{"formula": "HfTiN2Cl2", "sg": "P21/m", "xc": "LDA+U", "remark": "doubtful", "hole effective mass (harmonic mean over directions) [mₑ]": 0.467}
{"formula": "ordered In₀.₂Al₀.₈P₀.₆As₀.₄", "sg": "R3m", "xc": "GGA-PBE", "c13 [GPa]": 36.30, "c33 [GPa]": 142.3, "c44 [GPa]": 35.25, "Poisson's ratio (Hill)": 0.262, "Vickers hardness predicted by an empirical model [GPa]": 6.066, "aggregate compressional wave velocity VP [km s⁻¹]": 6.087}
{"formula": "TaBaSbO₆", "sg": "P312", "xc": "SevenNet-0 (machine-learned potential)", "bulk modulus B0 [GPa]": 81}
{"formula": "SnGe5", "sg": "Imm2", "case": "As substituting for Ge (next to 2 Ge and 2 Sn), under +1.6% of biaxial strain in the (100) plane ({110} on the underlying cubic axes), 10% As", "xc": "GGA-PBEsol", "lattice constant a [Å]": 4.108, "lattice constant b [Å]": 12.55, "cell parameter along the c axis [Å]": 5.927, "mean dopant–neighbour distance over the 4 closest atoms [Å]": 2.610, "change in average atomic volume [%]": 0.615}
{"formula": "vacancy-ordered double perovskite rubidium hexachlorotitanate", "sg": "Fm3̄m", "case": "Sb dopant on a Ti site (SbTi), on 1 of 4 sublattice sites", "xc": "WC", "remark": "doubtful: it includes the strain energy of another functional's geometry", "ΔE_sub [eV]": 4.41}
{"formula": "niobium monosulfide", "sg": "P6̄m2", "case": "(112̄0)-oriented surface, 8.2 Å thick layer", "xc": "MS2", "D(E) averaged from about 0.2 eV below to about 0.2 eV above EF [states/eV per atom]": 0.784}
{"formula": "disilicon dinitride oxide", "sg": "Cmc2₁", "xc": "SCAN", "electron effective mass m* [mₑ]": 0.46}
{"formula": "trirutile lithium hexafluorotitanate", "case": "neutral F vacancy (VF) (site 1 of 2), supercell of 36 atoms", "xc": "GGA-PBE", "average outward relaxation of the first-neighbor shell around the defect [Å]": 0.288, "largest displacement of a host atom [Å]": 0.375}